- trigonal HfSe2(0001) covered by orthorhombic Cr3C(001): r2SCAN+rVV10 shortest distance across 2.34 Å, interface dipole -0.598 eV
- P63/mmc Tc(0001) on C2/c Al2Ge2O7(11-1): r2SCAN+rVV10 shortest distance across 2.20 Å, interface dipole -0.0316 eV
- tetragonal Ca2ZnN2(110) covered by hexagonal VP(10-10): r2SCAN+rVV10 shortest distance across 1.73 Å, interface dipole 2.17 eV
- cubic AlAs(111)A covered by hexagonal TiB2(0001): r2SCAN+rVV10 shortest distance across 2.48 Å, interface dipole 1.07 eV
- orthorhombic La3TaO7(001) covered by monoclinic Bi2In4S9(001): r2SCAN+rVV10 shortest distance across 2.26 Å
- Fm-3m Ag(111) on P-43m Cu3TaS4(110): r2SCAN+rVV10 shortest distance across 2.51 Å, interface dipole 0.297 eV
- Fm-3m Al(100) on R-3m CuCrO2(1-102): r2SCAN+rVV10 shortest distance across 1.79 Å, interface dipole 0.123 eV
- cubic Sc2O3(110) covered by cubic C(110): r2SCAN+rVV10 shortest distance across 1.44 Å